{"formula": "C14 Mn2Ti", "xc": "DFT (PBE)", "density of states within about 0.4 eV of the Fermi level [states/eV per atom]": 1.266}
{"formula": "HfMoO8WZr", "sg": "P2, no. 3", "xc": "DFT (PBEsol)", "density of states within about 0.4 eV of the Fermi level [states/eV per atom]": 0.343, "spin polarisation near the Fermi level [%]": 36.17, "largest spin moment on one atom [μB]": 2.103}
{"formula": "VNbO4", "sg": "Pmma", "xc": "DFT (PBE)", "density of states within about 0.4 eV of the Fermi level [states/eV per atom]": 0.412, "spin polarisation near the Fermi level [%]": 51.18, "shear modulus (Hill average) [GPa]": 26.67, "Young's modulus (Hill average) [GPa]": 74.28, "largest spin moment on one atom [μB]": 1.079}
{"formula": "AlC2V3", "sg": "P6_3/mmc, no. 194", "xc": "optB88-vdW", "density of states within about 0.4 eV of the Fermi level [states/eV per atom]": 0.517}